{"compound": "InGaZnO4 (IGZO)", "space_group": "P2/m", "system": "W_In–V_Ga complex, Ga and Zn ordered in rows, charge +1, spin 1/2, on the In site with 6 O at a mean 2.19 Å, about C1 symmetry, nucleus: Ga with 5 O at 1.81 to 2.15 Å, 2.15 Å from the atom with the most spin", "method": "PBEsol on HSE06 geometries", "remark": "not fully relaxed; the isotropic part lacks core polarization", "Fermi contact term for ⁶⁹Ga [MHz]": -44.5, "b(⁶⁹Ga) (axial hf term, A∥ = a + 2b) [MHz]": 0.42}
{"compound": "amorphous SiO2 with 4.1×10¹⁴ OH/cm²", "system": "H2O adsorbed on a full inhibitor layer of (dimethylamino)trimethylsilane (bound by SiMe3(NMe2) + H* → SiC3H9* + C2H7N; 2.8 per nm²), A = 1.45 nm² per cell", "method": "transition-state theory on ωB97M-V//r²SCAN+rVV10", "remark": "r2SCAN+rVV10 missed its lab check on layers' densities and losses; one patch of a glass that a learned potential made; the slab has a lower form", "activation energy of non-dissociative desorption at 250 °C (Arrhenius) [eV]": 0.44, "150 °C rate constant for desorption as the intact molecule, as log10(k/s⁻¹)": 10.1, "250 °C rate constant for desorption as the intact molecule, as log10(k/s⁻¹)": 11.1, "350 °C rate constant for desorption as the intact molecule, as log10(k/s⁻¹)": 11.8, "450 °C rate constant for desorption as the intact molecule, as log10(k/s⁻¹)": 12.2}
{"compound": "clean W(110) surface", "system": "bis(ethylcyclopentadienyl)ruthenium adsorbed on a full inhibitor layer of (dimethylamino)trimethylsilane (bound by SiMe3(NMe2) → SiC5H14N* + ½ H2; 2.0 per nm²), 10 Pa gas pressure, 1.48 nm² cell", "method": "transition-state theory on optB88-vdW//r²SCAN+rVV10", "remark": "not checked against measurements; with estimated vibrations", "log10 θ_mol,eq (fractional, non-reactive) at 250 °C": -6.8}
{"compound": "hydrogen interstitial (H_i) in a-In-Ga-Zn-O with In:Ga:Zn = 2:2:1", "system": "realization no. 1 of the 168-atom cell, electron chemical potential at the CBM, atomic reference ½H2", "method": "HSE06 (relaxed in HSE06)", "remark": "a learned potential made the glass; the activation energy is too high, to judge by measurements", "E_f + E_m (lowest formation energy, long-range migration barrier), q = +1 [eV]": 0.32}
{"compound": "polar orthorhombic zirconia", "system": "Mn_Zr defect", "method": "DFT-r2SCAN", "remark": "this charge state isn't settled", "manganese Bader net charge at a total defect charge of +3 [e]": 2.13, "manganese Bader net charge at a total defect charge of +1 [e]": 2.01}
{"compound": "wurtzite-structure AlN with 8.33% of its cation sites occupied by Sc", "system": "(0001)-oriented film at -1% biaxial strain, single Al44Sc4N48 special quasirandom structure, monodomain", "method": "DFT-PBEsol", "remark": "not checked against measurements", "e33 [C/m2]": 1.59, "e31 [C/m2]": -0.72, "e15 [C/m2]": -0.39, "piezoelectric modulus e31,f of a laterally clamped film [C/m2]": -1.29}
{"compound": "Σ11 (441)/(-2-25) ATGB (tilt axis [1-10]) in fcc-Ir", "method": "DFT-r2SCAN", "remark": "not checked against measurements", "separation energy [J/m2]": 4.66}
{"compound": "CdS (cadmium sulfide)", "space_group": "P6_3mc", "system": "Co substituting for Cd at the I2 intrinsic stacking fault on (0001), in the q = 0 charge state", "method": "DFT-r2SCAN", "Bader charge on Co at the site closest to the fault plane [e]": 0.98, "d_NN(Co), site closest to fault plane [Å]": 2.332, "Q_Bader(Co), far from the fault [e]": 0.99, "nearest-neighbor distance of Co far from the fault [Å]": 2.334, "ΔV_rel at a site remote from the fault plane [Å^3]": -15.5}